DFT results

| Compound | Space group | Method | DOS effective mass md* of the conduction band [m₀] | Effective conduction band density of states (300 K) [per cm³] | Energy separation to the next conduction band [eV] | Effective mass of a hole (m*h) [m₀] | Valence band DOS mass [m₀] | Nv at 300 K [per cm³] |
|---|---|---|---|---|---|---|---|---|
| Pb3GeSe4 | R3m | r2SCAN+rVV10 | 0.16 | 1.6e+18 | 0.26 | 0.33 | 0.32 | 4.5e+18 |